Computed values

an adlayer of NH3 on Mo(111), 1.2 nm² cell / optB88-vdW//rev-vdW-DF2 (remark: at best metastable in rev-vdW-DF2) / average binding energy per adsorbate at 10.0 per nm², with negative meaning bound: -0.56 eV
ethylbenzene adlayer on Ru(0001), 1.59 nm² cell, PhEt: ethylbenzene / optB88-vdW//rev-vdW-DF2 (remark: not checked against measurements) / average binding energy per adsorbate at 0.6 per nm², with negative meaning bound: -2.41 eV / average binding energy per adsorbate at 1.3 per nm², with negative meaning bound: -2.29 eV / average binding energy per adsorbate at 1.9 per nm², with negative meaning bound: -2.17 eV / average binding energy per adsorbate at 2.5 per nm², with negative meaning bound: -1.93 eV
C$_6$H$_6$ adlayer on the Si-terminated MoSi$_2$(112) surface (tetragonal phase), 1.65 nm² of surface per periodic cell / r2SCAN+rVV10//rev-vdW-DF2 (remark: not checked against measurements) / average binding energy per adsorbate at 0.6 per nm², with negative meaning bound: -0.88 eV / average binding energy per adsorbate at 1.2 per nm², with negative meaning bound: -0.81 eV / average binding energy per adsorbate at 1.8 per nm², with negative meaning bound: -0.71 eV
adsorbed layer of Zn atoms on Rh(111), 1.01 nm² of surface per periodic cell / r2SCAN+rVV10//rev-vdW-DF2 (remark: not checked against measurements; the slab's lower magnetic state isn't used) / average binding energy per adsorbate at 1.0 per nm², with negative meaning bound: -2.13 eV / average binding energy per adsorbate at 15.9 per nm², with negative meaning bound: -2.58 eV / average binding energy per adsorbate at 18.9 per nm², with negative meaning bound: -2.26 eV